First-principles data

Formula & Space group & System & Functional & Remark & Result \\
\hline
the reaction CH2C(CH2)NH* → CH2C(CH2)N* + H* on Cu(111) & - & - & RPBE//rev-vdW-DF2 & not checked against measurements & ΔE_rxn (species adsorbed separately) 0.73 eV \\
surface dissociation step Al(CH₃)₃I* + * → Al(CH₃)₃* + I* on Al/Sc-terminated Al₃Sc(111) & - & - & RPBE//rev-vdW-DF2 & this method puts whole depositions too far uphill; an adsorbate has partly split & ΔE_rxn (species adsorbed separately) -0.22 eV \\
isolated neutral He–I diatomic system & - & head-on approach along the lowest potential curve found, at the stated c.m. energy & scalar-relativistic PBE0 & not checked against measurements & minimum interatomic separation R_min in a collision at 1 eV 1.963 angstrom; minimum interatomic separation R_min in a collision at 3 eV 1.628 angstrom; minimum interatomic separation R_min in a collision at 10 eV 1.264 angstrom; minimum interatomic separation R_min in a collision at 30 eV 0.969 angstrom; minimum interatomic separation R_min in a collision at 100 eV 0.699 angstrom; minimum interatomic separation R_min in a collision at 300 eV 0.4747 angstrom \\
gas-phase dissociation TaO(OMe)2⁺ → Ta(OMe)2⁺ + O & - & - & ωB97M-V//ωB97X-D3(BJ) & not checked against measurements; a ground state's spin is unsure & dissociation energy at 0 K 6.95 eV \\
bare (110) face of tungsten & - & Mo(CO)6 adsorbed on a full inhibitor layer of trimethylamine (bound by NMe3 → C3H8N* + ½ H2; 3.4 per nm²), supercell area of 1.48 nm² & r2SCAN+rVV10 & not checked against measurements & non-dissociative adsorption energy (negative if bound) -0.50 eV \\
thermal CoSi ALD with [Co(acac)3] as the precursor followed by SiH₄ and then H₂ as co-reactants on the mixed Co–Si termination of CoSi(100) & - & doses: 10 Pa for 2 s then 100 Pa for 10 s then 100 Pa for 10 s, with 5 s purges, acac: acetylacetonate & a mean-field microkinetic model on rev-vdW-DF2 (worse than guessing on published processes) & this model missed its lab check; the model has no sink for the precursor's carbon, so any that stays limits growth; self-limited growth, off the film's composition & net Co loading per cycle at T = 400 °C 0.78 atoms/nm²; net Si loading per cycle at T = 400 °C 1.6 atoms/nm² \\
the reaction Ni(acac)2* → Ni(CH3C(O)CC(CH3)O)(acac)* + H* on Al/Ni-terminated NiAl(110) precovered with 12.2 Al per nm² & - & 1.64 nm² cell, acac: acetylacetonate & harmonic transition-state theory on rev-vdW-DF2 & this method missed its lab check on clean surfaces' barriers; may be too fast, as any rise to the separated fragments isn't counted & log10 of the reactive sticking coefficient at 300 °C 0.0 \\
Zn(C₂H₅)–acac bond cleavage in Zn(C₂H₅)(acac)*, leaving Zn(C₂H₅)* and acac*, on Ir(111) & - & acac: acetylacetonate & optB88-vdW//rev-vdW-DF2 & this method puts whole depositions too far uphill & ΔE_rxn (species adsorbed separately) 0.16 eV \\
amorphous In₂O₃ with one added Mo atom & - & energetically preferred site of each cell, arithmetic mean over cells & DFT-r2SCAN & not checked against measurements; a learned potential made the glass; charge or spin leaves the guest in some cells; a charge between them is left out, as it didn't stay on the guest; inside a band & (6+/0) transition level above the valence band 1.69 eV \\
Mg-doped m-Hf₀.₅Zr₀.₅O₂ (P21/c), 3.12 cat% Mg, with 1.56% compensating O vacancies & - & fully relaxed, single Zr₁₆Hf₁₅MgO₆₃ SQS & r2SCAN+rVV10 & - & effective coordination number of Mg 5.8; average bond length of Mg 2.121 angstrom; effective coordination number of Hf 6.7; average bond length of Hf 2.124 angstrom; effective coordination number of Zr 6.6; average bond length of Zr 2.137 angstrom \\
gaseous Zn(tBu)2 & - & name: bis(tert-butyl)zinc & ωB97M-V//ωB97X-D3(BJ) & not checked against measurements; the ion is at best metastable & adiabatic EA -0.23 eV; vertical detachment energy of the anion 0.41 eV \\
the aqueous cleavage of the Ge-O bond of GeF3-OSiH3 (a cluster model of SiGe's oxide) by water & - & 3 further explicit waters, in pure water, associative path & ωB97M-V/SMD//B3LYP-D4 & this method missed its lab check & free energy of activation ΔG_act (25 °C, max. rise from reactants or any prior minimum) 47.7 kJ/mol; log₁₀(k_TST/s⁻¹) per bond (pure H₂O, 25 °C) 4.4 \\
β-Si₃N₄(0001) surface with 6.0 NH₂ and 6.0 NH groups per nm² & - & Cl atom (bonded to Si; Cl-Si 2.04 Å; one of 4 alike) of intact adsorbed Si2Cl6, adsorbed at an areal density of 0.67/nm² & r2SCAN+rVV10 & - & Δz above the uppermost heavy atom of the adsorbate-free surface 5.0 angstrom \\
a-SiO₂ slab with 4.1 surface OH per nm² & - & reaction O-H* + HfI4 → O-HfI3* + HI at a full inhibitor layer of (dimethylamino)trimethylsilane (bound by SiMe3(NMe2) + H* → SiC3H9* + C2H7N; 2.8 per nm²), less one molecule per cell,, 1.45 nm² supercell, gas pressure 10 Pa & transition-state theory on r2SCAN+rVV10 & not checked against measurements; one patch of a glass that a learned potential made; the slab has a lower form; with estimated vibrations & Arrhenius activation energy of the surface reaction starting from the adsorbed state at 250 °C 0.68 eV; log10 of the first-order pre-exponential factor for reaction of the adsorbed species in s⁻¹ at 250 °C 13.1; log10 k_fwd (k_fwd in s⁻¹, adsorbed reactant) at 250 °C 6.5; log10 of the rate constant of the reverse reaction in s⁻¹ at 250 °C 8.7; Arrhenius activation energy for product desorption into the gas phase at 250 °C 0.32 eV; log10 of the pre-exponential factor for product desorption in s⁻¹ at 250 °C 15.2 \\
rocksalt MgO with 4 Mg replaced by Be in a supercell of 16 formula units & - & coherent (001) epilayer on NbN, single SQS cell with P1 symmetry & r2SCAN+rVV10 & not checked against measurements; the rock-salt cell is far from its ideal form & average Be bond length 1.645 angstrom; shortest Be–ligand distance 1.564 angstrom; effective coordination number of Be 3.4; maximum atomic displacement of Be relative to its ideal position 1.09 angstrom; average Mg bond length 2.057 angstrom; shortest Mg–ligand distance 1.920 angstrom \\
isolated neutral H–Si diatomic system & - & head-on approach along the lowest potential curve found, at the stated c.m. energy & scalar-relativistic ωB97M-V & not checked against measurements & minimum interatomic separation R_min in a collision at 1000 eV 0.1094 angstrom \\
adsorbed NHN on Mo(111) & - & - & rev-vdW-DF2 & - & minimum bond length from adsorbed-species nitrogen to surface molybdenum 2.12 angstrom; intra-adsorbate N–N bond length 1.47 angstrom; d_N–H of the adsorbed species 1.03 angstrom \\
amorphous InGaZnO4 of low density (5.24 g/cm³) & - & O atom (of those within 4 Å) whose 1s level changes most at an O vacancy (charge +2) & HSE06 ΔSCF on r2SCAN geometries & not checked against measurements; a learned potential made the glass; without the cell's charged background, about 0.2 eV higher per unit of positive charge; some sites aren't minima in HSE06; most sites include a lasting rearrangement of the glass & O 1s core-level shift (CLS) from the mean O 1s binding energy of the defect-free film, averaged over the 3 sites with 2 In and 2 Zn nearest neighbours 0.03 eV; average O 1s binding energy shift of the 5 O atoms coordinated by 1 In, 1 Ga and 1 Zn, with respect to the O average in the defect-free film 0.66 eV \\
clean Si(001)-(2×1) with one P substituted at the closest like top-layer site that is not bonded to the reaction site & - & reaction Si2H6(g) → Si2H5* + H* (dissociative adsorption) at the two atoms of one dimer (bare Si and bare Si), surface supercell of 2.36 nm² & r2SCAN+rVV10 & this method missed its lab check on barriers & energy barrier measured from the adsorbed state 0.23 eV; ΔE‡ measured from the infinitely separated reactants -0.41 eV; reverse activation barrier Ea(rev) 2.19 eV; energetic span of the reaction path (largest rise from any state to a later one) 0.23 eV \\
HfZrO₄ & Pc, monoclinic & F_O–V_O, polar orthorhombic phase, Hf and Zr in alternate (001) planes, charge 0, spin 1/2, on the O site with 2 Hf and 1 Zr at a mean 2.11 Å and the O site with 2 Hf and 2 Zr at a mean 2.19 Å, about C1 symmetry, nucleus: O with 2 Hf at 2.03 to 2.17 Å and 1 Zr at 2.09 Å, 3.58 Å from the atom with the most spin & DD-PBE0 on HSE06 geometries & - & isotropic ¹⁷O hyperfine constant A_iso -16.6 MHz; uniaxial hyperfine constant b of the oxygen-17 nucleus (A∥ = a + 2b) -3.58 MHz; nuclear quadrupole coupling constant of ¹⁷O 1.82 MHz; net spin within the atom's Voronoi cell 0.053 electrons \\
Pd₂Be & I4/mmm, tetragonal & - & RPBE + Boltzmann transport & the same calculation in r2SCAN missed its lab check & phonon-limited electrical resistivity along a at 373 K 4.27 μΩ·cm; electron-phonon resistivity at 373 K along [001] 6.99 μΩ·cm; orientationally averaged phonon-limited resistivity at 373 K 4.91 μΩ·cm \\
pristine (100) surface of TiN & - & reaction MoCl5 → MoCl4* + Cl* at a full inhibitor layer of butyltrihydroxysilane (bound by Si(nBu)(OH)3 → SiC4H11O3* + ½ H2; 5.6 per nm²), less one molecule per cell,, 1.78 nm² supercell, gas pressure 10 Pa & transition-state theory on optB88-vdW//r2SCAN+rVV10 & not checked against measurements; a product has no bond to the surface, and might desorb; an unconfirmed saddle; with estimated vibrations & log10 of the rate constant of the reverse reaction in s⁻¹ at 400 °C 4.1 \\
otherwise H-covered Si(110) & - & band of the Si-H stretch of SiH bonded to three Si (one mode per cell) at the reacting site after the step Si2H6(g) → Si2H5* + H* (at two bonded surface atoms (bare Si and bare Si)), 1.3 nm² cell & rev-vdW-DF2 & the product may have lower forms & band position (harmonic approximation) 2064 cm-1 \\
La/Nb co-substituted Pca2₁ ZrO₂ (La on 3.12% of cation sites, Nb on 3.12% of cation sites) & - & stress-free, single Zr₃₀LaNbO₆₄ special quasirandom structure, collective polarization reversal through the nonpolar tetragonal intermediate & DFT (LDA) & not checked against measurements & energy barrier for polarization reversal 33.2 meV per formula unit; total energy change on polarization reversal with the dopant configuration frozen -4.0 meV per formula unit; ferroelectric polarization Ps along c, half of the total reversal 2P_s 55.5 μC/cm2 \\
the reaction Rh(C2H4)2(acac)(g) + 47/2 H2O2(g) → Rh(s) + 9 CO2(g) + 31 H2O(g) & - & acac: acetylacetonate & rev-vdW-DF2 & this method missed its lab check, putting depositions too far uphill & electronic energy change of the reaction, ΔE -73.09 eV; Gibbs reaction energy at 200 °C, all gases at 1 bar each -83.58 eV; Gibbs reaction energy at 300 °C, all gases at 1 bar each -85.66 eV; Gibbs reaction energy at 400 °C, all gases at 1 bar each -87.67 eV \\
step in which adsorbed CHCHC(CC)CHCHCC and adsorbed O react to give adsorbed CCHC(CC)CHCHCC and adsorbed OH on Ru(0001) & - & - & harmonic transition-state theory on r2SCAN+rVV10//rev-vdW-DF2 & the same calculation in rev-vdW-DF2 missed its lab check on barriers & log10 of the forward rate constant in s⁻¹ at 200 °C, per site at unit coverages -1.5; log10 of the forward rate constant in s⁻¹ at 300 °C, per site at unit coverages 1.1; log10 of the forward rate constant in s⁻¹ at 400 °C, per site at unit coverages 2.9; log10(k_rev/s⁻¹) at 300 °C, per site at unit coverages 4.5 \\
Pca2₁ Hf₀.₅Zr₀.₅O₂ with 12.5% Sc on cation sites, compensated by vacancies on 3.12% of O sites & - & σ = 0, one Hf₁₄Zr₁₄Sc₄O₆₂ SQS supercell, coherent polarization reversal with polar/spacer layer exchange & DFT (LDA) & the same calculation in r2SCAN+rVV10 missed its lab check; real films switch at far lower fields & intrinsic switching field from the maximum slope of the energy path, forward 10.4 MV/cm; intrinsic coercive field for backward switching, from the steepest slope of the energy path 4.5 MV/cm \\
the reaction AlH(N(CH3)3)* → Al(N(CH3)3)* + H* on Al-terminated Al3Ta(110) & - & - & RPBE//rev-vdW-DF2 & this method puts whole depositions too far uphill & ΔE_rxn (species adsorbed separately) 0.27 eV \\
gas-phase reaction YCp2(OtBu) → YCp2 + OtBu & - & - & PBE0-D3(BJ) & - & d_reactant(Y-O), leaving ligand 2.013 angstrom; cumulative Wiberg-Mayer bond order of the leaving ligand to the remaining fragment 0.96; relaxed force constant of the cleaved bond, before cleavage 291 N/m; Bader charge of the leaving ligand in the reactant -0.73 e; ΔE_elec for dissociation into unrelaxed fragments 486 kJ/mol \\
Si dangling bond (backed by two Si and one O) with added F near the interface of La-doped HfO2/SiO2 on Si(001) & - & 0.4 Å deep in Si, interface 4, bottom Si(001)/SiO₂ interface & DFT-HSE06 & one site in one model; the site was built around H, so may be tight; a lower structure may be missing; not checked against measurements & passivation reaction energy referenced to molecular F₂ (EF at Si mid-gap, negative = exothermic) -5.42 eV; energy of the passivation reaction consuming HF and liberating 1/2 H₂, for a Fermi level in the middle of the Si gap (negative values exothermic) -2.51 eV \\
ZrO₂ & P4₂/nmc, tetragonal & point defect Ruᵢ & DFT-HSE06 & this charge state isn't settled & d_min(Ru–O), q = +6 1.88 angstrom; d_min(Ru–O), q = +3 1.98 angstrom; d_min(Ru–O), q = +2 2.02 angstrom; d_min(Ru–O), q = 0 2.02 angstrom \\
porous OSG (SiCOH) with CH3/Si = 2/3 (Si₂₇C₁₈O₄₅H₅₄ cell) & - & one triplet O2 molecule, lowest-energy interstitial site of one cell, centre 2.64 Å from the nearest pristine host atom, shortest contact with the host O···H 2.70 Å & rev-vdW-DF2 on r2SCAN+rVV10 geometries & not checked against measurements; the glass is a bond-switching model; the search can miss sites where the gas takes an electron or reacts & incorporation energy E_inc (free-gas reference, negative means bound) -0.19 eV \\